face-centered cubic Ir, vacancy-assisted diffusion of substitutional niobium on iridium sites, path: the lowest for long-range travel by GGA-PBEsol (remark: a rival form or path lies close; this method missed its lab check) -> diffusion barrier at -1.5% volume change under isotropic (hydrostatic) strain 2.821 eV, diffusion barrier at +1.5% volume change under isotropic (hydrostatic) strain 2.589 eV, Em at -2% biaxial (111) in-plane strain, most favourable orientation 2.807 eV, Em at +2% biaxial (111) in-plane strain, most favourable orientation 2.387 eV, activation energy for migration in the most favorable orientation, uniaxially stressed along [100] to -1% strain 2.629 eV, activation energy for migration in the most favorable orientation, uniaxially stressed along [100] to +1% strain 2.521 eV
α-Ti (space group #194), fluorine hopping between interstitial positions, path: the lowest for long-range travel by GGA-PBEsol (remark: this method missed its lab check) -> diffusion barrier at -1.5% volume change under isotropic (hydrostatic) strain 1.421 eV, diffusion barrier at +1.5% volume change under isotropic (hydrostatic) strain 1.316 eV, Em at -2% biaxial (001) in-plane strain 1.410 eV, Em at +2% biaxial (001) in-plane strain 1.220 eV, activation energy for migration in the most favorable orientation, uniaxially stressed along [100] to +1% strain 1.346 eV
anatase TiO2 (space group #141), germanium hopping between interstitial positions, path: the lowest for long-range travel, charge +4 by r2SCAN meta-GGA (remark: not checked against measurements) -> diffusion barrier at -1.5% volume change under isotropic (hydrostatic) strain 1.320 eV, diffusion barrier at +1.5% volume change under isotropic (hydrostatic) strain 1.362 eV, Em at -2% biaxial (001) in-plane strain 1.352 eV, Em at +2% biaxial (001) in-plane strain 1.338 eV, activation energy for migration in the most favorable orientation, uniaxially stressed along [100] to -1% strain 1.321 eV, activation energy for migration in the most favorable orientation, uniaxially stressed along [100] to +1% strain 1.320 eV
wurtzite AlN, tin hopping between interstitial positions, path: the lowest for long-range travel within one plane, charge 0 by r2SCAN meta-GGA (remark: depends on the cell's size; a rival form or path lies close; not checked against measurements) -> diffusion barrier at -1.5% volume change under isotropic (hydrostatic) strain 1.364 eV, diffusion barrier at +1.5% volume change under isotropic (hydrostatic) strain 1.337 eV, Em at -2% biaxial (001) in-plane strain 0.805 eV, Em at +2% biaxial (001) in-plane strain 1.726 eV, activation energy for migration in the most favorable orientation, uniaxially stressed along [100] to -1% strain 1.315 eV, activation energy for migration in the most favorable orientation, uniaxially stressed along [100] to +1% strain 1.426 eV